Calculated properties

TaAgPtZn [I-4m2], on the lattice of TaRhPtZn / GGA-PBEsol / lowest zone-center optical phonon frequency (negative if imaginary) 127.8 1/cm
BeCuGaSe3 [Cm] / HSE (remark: without LO-TO splitting) / highest Γ-point phonon frequency 523 1/cm
Ba2N2Cl [C2/c] / GGA-PBEsol / E_form -1.35 eV/atom
Cs2CaH4 [I4/mmm] / HSE / computed band-gap energy 4.08 eV
ScHfC2 [P6_3/mmc] / HISS / density of states N(E) averaged over approximately EF ± 0.2 eV 0.301 states/eV per atom
SrAl4S7 [C2/c], +1% uniaxial deformation along [010] / r²SCAN (remark: without LO-TO splitting) / highest Γ-point phonon frequency 525 1/cm
ScInCO [R-3m] / GGA-PBEsol / elastic constant C44 48.35 GPa / Voigt-Reuss-Hill Poisson ratio ν_VRH 0.292 / vL (polycrystal) 6.546 km/s / shear sound speed (polycrystalline) 3.546 km/s / elastic-constant Debye temperature TD 492.3 K
Ta8Si3C [P422] / DFT-LDA (remark: doubtful: it includes the strain energy of another functional's geometry) / E_form -0.40 eV/atom
Na4RaP2 [R-3m] / optB88-vdW / E_form -0.58 eV/atom
TlSbTe2 [R3m] / GGA-PBEsol (remark: without LO-TO splitting) / highest Γ-point phonon frequency 145 1/cm
CuGaAl [F-43m] / GGA-PBEsol / E_form -0.16 eV/atom
Zr4Ta4AgAu3 [I4mm] / r²SCAN / lowest zone-center optical phonon frequency (negative if imaginary) 60.44 1/cm